Simulation summary

HSEsol predicts that tetragonal Ta$_{2}$CrIr in #123 (at 4 GPa) has an average DOS within approximately ±0.2 eV of the Fermi level of 0.469 states/eV per atom and a ⟨v$_{F}$⟩ of 4.444 10⁵ m/s. r²SCAN predicts that rhombohedral MgLu$_{2}$SiO$_{6}$ in #148 has a static relative permittivity of 26.2. GGA-PBEsol predicts that tetragonal Sc$_{4}$CS$_{3}$ in #139 has a ρ(300 K) of 27.1 uOhm cm. GGA-PBEsol predicts that TiAl3Co4 in Im-3m (remark: doubtful) has a mixing enthalpy with respect to Pm-3m TiCo and Pm-3m AlCo of -35.25 meV atom⁻¹.